{"formula": "SrFe5OsO11", "sg": "P6_3mc", "case": "transition: Curie", "xc": "HSE06 fit to orders", "mean-field Curie temperature by the fit to orders in HSE06 [K]": 915, "Curie-Weiss temperature by the fit to orders in HSE06 [K]": -942, "magnon bandwidth by the fit to orders in HSE06 [meV]": 266, "spin-wave stiffness by the fit to orders in HSE06 [meV Å²]": 240}
{"formula": "Pd4S", "sg": "P-42_1c", "xc": "DFT-r2SCAN", "density [g/cm³]": 10.20, "energy above competing phases [meV/atom]": -2, "cohesive energy [eV/atom]": 4.09, "states at Fermi level [per eV per atom]": 0.49, "measured": "density 10.27 g/cm³ (single crystal, 298 K)"}
{"formula": "Cr3Ni3Pd", "sg": "Cmmm", "xc": "DFT-r2SCAN", "formation energy [eV/atom]": 0.0}
{"formula": "Sr2YF7", "sg": "P-1", "xc": "DFT-r2SCAN", "density [g/cm³]": 4.58, "energy above competing phases [meV/atom]": 20, "cohesive energy [eV/atom]": 5.72}